DFT results

Calculations on rhombohedral zinc scandium gallium oxide ZnScGaO4 [R3m] (start: HSE06) with G0W0 from HSE06 yield a smallest direct quasiparticle gap from G0W0 on top of HSE06 of 5.20 eV and a smallest vertical gap relative to the band gap E_g, both from HSE06-based G₀W₀ of 0.00 eV.

With G0W0 from HSE06, we obtain for monoclinic InAsTe3 [P21/m] (start: HSE06) a smallest direct quasiparticle gap from G0W0 on top of HSE06 of 0.54 eV and a smallest vertical gap relative to the band gap E_g, both from HSE06-based G₀W₀ of 0.41 eV.

With G0W0 from HSE06, we obtain for tetragonal In2GeTe [I-42d] (start: HSE06) a smallest direct quasiparticle gap from G0W0 on top of HSE06 of 0.60 eV and a smallest vertical gap relative to the band gap E_g, both from HSE06-based G₀W₀ of 0.00 eV.

With G0W0 from HSE06, we obtain for trigonal GeSb4Se7 [P-3m1] (start: HSE06) a smallest direct quasiparticle gap from G0W0 on top of HSE06 of 0.52 eV and a smallest vertical gap relative to the band gap E_g, both from HSE06-based G₀W₀ of 0.00 eV.

Calculations on tetragonal CdBeGe2As4 [I-42m] (start: HSE06) with G0W0 from HSE06 yield a smallest direct quasiparticle gap from G0W0 on top of HSE06 of 0.48 eV and a smallest vertical gap relative to the band gap E_g, both from HSE06-based G₀W₀ of 0.11 eV.

With G0W0 from HSE06, we obtain for rhombohedral In4CdAs4Se [R3m] (start: HSE06) a smallest direct quasiparticle gap from G0W0 on top of HSE06 of 0.51 eV and a smallest vertical gap relative to the band gap E_g, both from HSE06-based G₀W₀ of 0.00 eV.

With G0W0 from HSE06, we obtain for trigonal calcium tin oxide Ca9Sn3O2 [P-3m1] (start: HSE06) a smallest direct quasiparticle gap from G0W0 on top of HSE06 of 0.98 eV and a smallest vertical gap relative to the band gap E_g, both from HSE06-based G₀W₀ of 0.17 eV.

Calculations on monoclinic GaCd2AgSe2S2 [Cm] (start: HSE06) with G0W0 from HSE06 yield a smallest direct quasiparticle gap from G0W0 on top of HSE06 of 1.45 eV and a smallest vertical gap relative to the band gap E_g, both from HSE06-based G₀W₀ of 0.00 eV.